| compound | symmetry | system | theory | surface energy per unit area [J/m²] |
|---|---|---|---|---|
| SnSi2CGe2 | Cm | (010) surface, 7.4 Å film | PET-MAD-S 1.6 (machine-learned potential) | 0.88 |
| tetragonal NbGa3 | I4/mmm | (100)-oriented surface, thickness t = 3.8 Å | DFT-PBE | 1.55 |